DFT results

amorphous SiO2 with 4.1 OH per nm², band of the skeletal bend at N bonded to two C and Hf (mixed with the skeletal bend at Hf bonded to two N and two O; 2 modes per cell) at the reacting site after the step O-H* + O-Hf(NEtMe)3* → (O)2Hf(NEtMe)2* + HNEtMe (earlier: Hf(NEtMe)4 binds at O-H and loses NEtMe as HNEtMe), 1.5 nm² cell
functional: r²SCAN+rVV10
remark: such values missed their lab check in r2SCAN+rVV10; one small patch, and a learned potential made the glass; the product may have lower forms
intensity-weighted harmonic frequency ΣI_iω_i/ΣI_i: 431 cm^-1
ω$_{harm}$ (D in place of H): 389 cm^-1